Computed values

aqueous scission of the silicon–oxygen bond in SiF3-OSiH3 (a molecular model for SiO2) by H3PO4 in the presence of H3O⁺, explicit solvation by 3 extra waters, 1 molar etchant in preassociated form, associative channel; ωB97M-V/SMD//B3LYP-D4 (remark: this method missed its lab check; no saddle was found, so a constrained structure stands in for it); Gibbs free energy of TS3 (Si-O bond cleavage) relative to the separated reactants at 25 °C: 60.8 kJ/mol
gaseous AlI3, name: aluminium triiodide; binary-encounter-Bethe (BEB) theory on Hartree-Fock orbitals with an ωB97M-V threshold (remark: this method missed its lab check); σ_max (total electron-impact ionization): 17.9 Å²
gaseous SiF2, name: silicon difluoride; G0W0@ωB97X-D3(BJ)//ωB97X-D3(BJ); binding energy of occupied level 1 counted down from the HOMO, degenerate levels counted once: 11.2 eV; binding energy of occupied level 2 counted down from the HOMO, degenerate levels counted once: 15.5 eV; binding energy of occupied level 3 counted down from the HOMO, degenerate levels counted once: 15.9 eV; binding energy of occupied level 4 counted down from the HOMO, degenerate levels counted once: 16.8 eV; binding energy of occupied level 5 counted down from the HOMO, degenerate levels counted once: 17.7 eV; binding energy of occupied level 6 counted down from the HOMO, degenerate levels counted once: 19.6 eV
a-GaZnO (Ga:Zn = 1:2), Zn atom (bonded to 4 O; 1.92 Å from the defect) at an O vacancy (charge +2; the missing O was bonded to 4 Zn; nearest metals Zn at 1.9 Å, Zn at 2.1 Å, Zn at 2.4 Å, Zn at 3.0 Å and Zn at 3.3 Å); r2SCAN meta-GGA (remark: such values missed their lab check; a learned potential made the glass); QCC C_Q for Zn-67: 29.6 MHz; asymmetry parameter η of the electric field gradient tensor: 0.40
hydroxyl-covered anatase TiO2(001) with a terminal OH density of 4.7 × 10¹⁴ cm⁻², surface O atom (bonded to 2 Ti, and to Hf of the adsorbate; 1.4 Å below the adsorbate-free surface's top heavy atom) beside intact adsorbed Hf(OMe)4, at a coverage of 0.78/nm²; r2SCAN+rVV10 (remark: the real surface's full reconstruction is left out); O-Ti bond length (min): 1.83 Å; maximum bond distance r_max(O–Ti): 2.03 Å; O–Hf(ads) bond length: 2.18 Å
a-InZnO (In:Zn = 1:3), O atom (bonded to 4 Zn at 1.95 to 2.30 Å), undefected host, quenched structure no. 6; LAK on r2SCAN geometries (remark: such values missed their lab check; a learned potential made the glass); ¹⁷O quadrupolar coupling constant C_Q: 1.98 MHz
RuSi (Pm-3m), (111) biaxial tension, equal in-plane strains, zero out-of-plane normal stress; r2SCAN meta-GGA (remark: past the first instability in r2SCAN); strain energy at 18% biaxial strain: 678.0 meV/atom; strain energy at 20% biaxial strain: 800.1 meV/atom; strain energy at 22% biaxial strain: 924.2 meV/atom; strain energy at 24% biaxial strain: 1049.0 meV/atom; strain energy at 26% biaxial strain: 1173.5 meV/atom
Hf0.5Zr0.5O2 (polar orthorhombic Pca2₁) doped with Ba on 3.12% of the cation sublattice and charge-balanced by vacancies on 1.56% of O sites, ε = -2% (biaxial), (001) film, Zr16Hf15BaO63 SQS supercell, uniform P reversal, spacer and polar layers trading places; r2SCAN meta-GGA (remark: not checked against measurements); transition-state energy for polarization switching, relative to the initial polar state: 77.1 meV per formula unit; E_reversed − E_initial (dopants fixed in place): 35.8 meV per formula unit; spontaneous polarisation along c, taken as half the switched charge: 53.6 μC/cm2
Ti5Si3 (P63/mcm), dissolved Cd, rich limits set by the pure elements or spontaneous vacancies, ignoring other compounds; RPBE on r2SCAN geometries (remark: not checked against measurements; this route is in doubt); activation energy for interstitial diffusion at equilibrium under Ti-rich conditions, referenced to the most stable site: 2.80 eV; activation energy for interstitial diffusion at equilibrium under Si-rich conditions, referenced to the most stable site: 3.03 eV
bilayer ZnCl2 in the CdI2 structure, parallel, AbC BcA stacked, site letters run upward through the stack, cations lowercase and anions uppercase; HSE06-D3(BJ) on r2SCAN+rVV10 geometries (remark: not checked against measurements; sensitive to the layer spacing, which this method didn't relax); total energy relative to the AbC AbC-stacked bilayer: 1.31 meV per unit cell
wurtzite AlN (P63mc), Al on N's site, charge +4, atom: N with 5 Al at 1.93 to 2.07 Å, 2.1 Å from the defect; r2SCAN meta-GGA (remark: metastable, as the same atoms form a lower defect); ground-state Bader charge of N: -2.47 e; Bader charge difference Δq of N (defective minus pristine crystal): -0.07 e
Ir (Fm-3m), O-S pair (both atoms off-center substitutionals on Ir sites), 108-site cell, pair separation 2.73 Å (lattice sites 2.72 Å apart), no host neighbours in common, CN(O–Ir) = 3, CN(S–Ir) = 3; r2SCAN meta-GGA; relaxation volume change ΔV_rel on pairing: 0.0 Å³; largest shift in position of any host atom: 0.12 Å; QTAIM atomic charge q(O): -0.81 e; minimum O-Ir distance: 1.99 Å; off-center displacement of O: 1.13 Å; QTAIM atomic charge q(S): -0.17 e
wurtzite GaN (P63mc), Mg on Ga's site next to interstitial Be, charge +1, atom: Mg with 4 N at 1.95 to 2.11 Å and 1 Be at 2.26 Å, part of the defect; PBEsol ΔSCF on r2SCAN geometries (remark: such values missed their lab check, which had only other elements; the frozen core may make Mg's shifts 10 to 20% too large); ΔEB(Mg 2p) relative to Mg_Ga (q = -1): 1.25 eV
reduced-density amorphous InGaZnO4 (ρ = 4.75 g cm⁻³), O atom (bonded to 1 In and 2 Zn; 3.10 Å from the defect) at an O vacancy with one H 3.0 Å away (charge -1; as H on metal; the missing O was bonded to 2 In and 1 Zn; the metals nearest to the vacant site are In at 1.4 Å, In at 2.4 Å, Zn at 2.6 Å, Ga at 3.1 Å and In at 3.7 Å); HSE06 on r2SCAN geometries (remark: such values missed their lab check; a learned potential made the glass; metals trap two of the electrons, and in HSE06 such forms are almost never as stable as charge +1); ¹⁷O quadrupolar coupling constant C_Q: 5.06 MHz
reaction Ru(EtCp)(dmpd)* → Ru(cyclo[C(CHCH3)CHCHCHCH])(dmpd)* + H* on Ru(0001) precovered with 7.5 CO per nm², 1.59 nm² cell, dmpd: 2,4-dimethylpentadienyl; harmonic transition-state theory on RPBE//rev-vdW-DF2 (remark: any barrier to entering the layer is left out; may be too fast, as any rise to the separated fragments isn't counted); base-10 logarithm of the reaction probability per incident gas molecule at 300 °C, if not blocked by the layer: -27.5
wurtzite-structure ZnO with 8.33% of its cation sites occupied by Cd, (0001) growth plane, +1% biaxial strain, disorder represented by a single quasi-random Zn44Cd4O48 supercell; DFT-LDA (remark: not checked against measurements); kt2 (electromechanical coupling): 10.2 %
Al2SiO5/GaN(0001), N dangling bond (backed by three Ga) (charge 0; spin moment 1 μB; 1.2 Å into the GaN from the interface at the N face (000-1) of GaN; nearest its centre are N at 0.0 Å, Ga at 1.9 Å and Ga at 1.9 Å) in a stack; PBEsol on HSE06 geometries (remark: atoms' shifts narrowly missed their lab check; one small model of the interface); defect-induced initial-state N 1s CLS of a single atom at 0.0 Å from the centre of the defect: 0.29 eV; defect-induced Ga 2p core-level binding energy shift (initial-state approximation, mean of 3 atoms at 1.9 Å from the defect centre): -0.06 eV; defect-induced initial-state N 1s CLS of a single atom at 2.9 Å from the centre of the defect: 0.05 eV; defect-induced initial-state Ga 2p CLS of a single atom at 3.0 Å from the centre of the defect: 0.00 eV; defect-induced N 1s core-level binding energy shift (initial-state approximation, mean of 2 atoms at 3.0 Å from the defect centre): 0.04 eV; defect-induced initial-state N 1s CLS of a single atom at 3.1 Å from the centre of the defect: -0.02 eV
gaseous Rh(OOH)F5; PW6B95-D3(BJ)//ωB97X-D3(BJ) (remark: spin-contaminated; a ground state's spin is unsure; a species has a lower, rearranged form); energy of the quartet relative to the doublet: 1.0 kJ/mol
regular near-interface Hf-O bond for (100)-oriented orthorhombic Hf0.5Zr0.5O2 on amorphous Al2O3, 0.0 Å into the amorphous Al2O3 from interface 1, total charge 0, reaction: among the atoms of Hf-O + H2, a step that breaks Hf-O and H-H and forms Zr-H, Al-H and O-H; r2SCAN meta-GGA (remark: one path at one site in one model; not checked against measurements); energy difference between final and initial states, E_f − Ei: 0.66 eV
zinc-blende CdTe (F-43m), Au on Cd's site, net spin 1 μB at charge 0 and 0 μB at charge -1; DD-r2SCAN; ε(0/-) − Ev: 0.47 eV; Ec − ε(0/-): 1.33 eV; vs experiment: CdTe (F-43m): defect level above the valence band = 263 meV, or 0.263 eV (for Au, acceptor, Cd site, photoluminescence)
isolated Pt adatom on Ni(111) under 1.5% biaxial compressive strain; transition-state theory on r2SCAN+rVV10 with RPBE's prefactor (remark: not checked against measurements); rate constant k_hop(25 °C) per path, easiest direction: 2.9e+10 s⁻¹; rate constant k_hop(100 °C) per path, easiest direction: 6.3e+10 s⁻¹
a-InGaZnO (In:Ga:Zn = 3:1:2), Zn atom (neighbours O at 1.95, 1.95 and 2.03 Å; H at 1.66 Å; nearest metal Ga at 2.90 Å; 1.66 Å from the defect) at an O vacancy holding two H (charge 0; as two H on metals; the missing O was bonded to 1 In and 2 Zn; nearest metals Zn at 2.0 Å, In at 2.0 Å, Zn at 2.3 Å, In at 3.2 Å and Ga at 3.5 Å); HSE06 on r2SCAN geometries (remark: such values missed their lab check; a learned potential made the glass); QCC C_Q for Zn-67: 11.0 MHz; asymmetry parameter η of the electric field gradient tensor: 0.70
ordered In0.125Al0.875N (Cm), substitutional platinum on the aluminum site (PtAl), ordered alloy, Wyckoff position 2a, coordinated by 4 N at an average distance of 1.91 Å; DD-RSH-CAM; distance between Pt and its nearest neighbor N in the +3 charge state: 1.90 Å; displacement of Pt from the lattice site in charge state +3: 0.04 Å; distance between Pt and its nearest neighbor N in the +2 charge state: 1.97 Å; displacement of Pt from the lattice site in charge state +2: 0.02 Å; distance between Pt and its nearest neighbor N in the +1 charge state: 1.98 Å; displacement of Pt from the lattice site in charge state +1: 0.04 Å
aqueous [Mn(C3H2O4)2(H2O)2]²⁻, octahedral, sextet, ligand bound by 4 carboxyl O; ligand, in any protonation state: malonate; B3LYP-D4/C-PCM with no outer waters; shortest Mn–O(carboxyl) bond length: 2.145 Å; maximum Mn–O(carboxyl) bond distance: 2.155 Å; shortest Mn–O(aqua) bond length: 2.302 Å; Mn–H2O bond length (max): 2.311 Å
(101) surface of α-cristobalite SiO2 with 4.9 Q³ silanols per nm², reaction O-H* + Al(OiPr)3 → O-Al(OiPr)2* + iPrOH (first ligand exchange), simulation cell of area 1.63 nm²; HSE06-D3(BJ)//r2SCAN+rVV10 (remark: r2SCAN+rVV10 missed its lab check on barriers); energy barrier relative to the adsorbed reactants: 0.24 eV; barrier height measured from the separated reactants: -1.94 eV; E(TS) − E(adsorbed products): 0.75 eV; maximum rise in energy from any state to a later one on the full reaction and desorption profile: 0.96 eV
(100) surface of molybdenum, initially bare, with 2.5 nitrogen atoms added per square nanometer, recoil ejection of N from the surface, individual trajectory of nitrogen recoiling perpendicularly outward from the very top of the slab, initial kinetic energy 7.974 eV, 5 N–Mo bonds to the surface, 0 K, 0.79 nm² cell; r2SCAN molecular dynamics; maximum restoring force on the N atom: 4.95 eV/Å; N rise at F_max: 1.15 Å; θ_exit (from the surface normal, as the N comes clear): 0 °; kinetic energy of N parallel to the surface at the moment of escape: 0.00 eV; slab kinetic energy as the N atom clears the surface: 0.21 eV; max. displacement in the slab as the N gets clear: 0.20 Å
hexagonal La2O3 (P-3m1), vanadium (V, which isn't a vacancy) on La's site, net spin 2 μB at charge 0 and 3 μB at charge -1; HSE06 hybrid DFT (remark: such values missed their lab check); ΔE_rel at q = 0, initial geometry q = -1: 2.15 eV
single Sr atom on freestanding monolayer 1H-TaS2 with an O_S substitutional defect in the upper face; RPBE on rev-vdW-DF2 geometries (remark: the same calculation in r2SCAN+rVV10 missed its lab check); Eb at the lowest-energy site, relative to the free atom (positive = bound): 4.65 eV; saddle-point energy for passing through, measured from the free-atom limit: -1.07 eV; relative energy of the deepest site (zero: adatom on pristine sheet): -0.54 eV; energy at the through-sheet saddle point with respect to an adatom on the defect-free sheet: 3.05 eV
ZrSiO4 (I4_1/amd), substitutional molybdenum on the zirconium site (MoZr); r2SCAN with HSE06 band edges (remark: a further charge may be stable); max. stable charge state q: 2 e; lowest stable charge state: -1 e
H interstitial in amorphous In-Ti-O (In:Ti = 5:1), in charge state +1, bonded as H–O(In)3 with O–In distances 2.14, 2.20, 2.29 Å, next O 1.53 Å from H; r2SCAN meta-GGA (remark: a learned potential made the glass; this method's wavenumbers just missed their lab check); ω(O-H), harmonic stretch: 2858 cm-1; d(O–H): 1.005 Å; net charge on H by Bader partitioning: 0.64 e
monoclinic HfO2 (P21/c), In on Hf's site next to Nb on Hf's site, net spin 1 μB at charge -1 and 2 μB at charge -2, in a metastable form at charge -1; r2SCAN meta-GGA (remark: the pair isn't bound at some charges; such barriers missed their lab check, and real ones can be far lower); classical electron trapping barrier from configuration-coordinate potential energy curves, defect charge -1 before capture: 0.01 eV; nonradiative electron capture barrier in the Marcus approximation, charge state -1 before capture: 0.01 eV
Ti-alloyed polar Pca2₁ Hf0.25Zr0.75O2 with Ti on 6.25% of cation sites, zero pressure, single Zr23Hf7Ti2O64 SQS realization, uniform (no nucleation or domain walls) switching via Pbcm with through-plane O displacement past the cations; r2SCAN+rVV10; mean anion displacement relative to the cations: 0.704 Å; Z* of an anion averaged over its travel: -2.03 e